DFT results

| compound | space group | case | method | remark | Sharvin conductance at a Fermi-level offset of -0.2 eV [G₀] | Sharvin conductance at a Fermi-level offset of -0.1 eV [G₀] | Sharvin conductance at a Fermi-level offset of +0.1 eV [G₀] | Sharvin conductance at a Fermi-level offset of +0.2 eV [G₀] |
|---|---|---|---|---|---|---|---|---|
| AuAl2 | #225 | suspended 1.07 nm diameter [110]-oriented nanowire, 21 atoms per repeat, as Al14Au7, 300 K, current along the wire | r²SCAN | not checked against measurements; partly reconstructed from the ideal cut | 6.44 | 7.11 | 6.69 | 7.43 |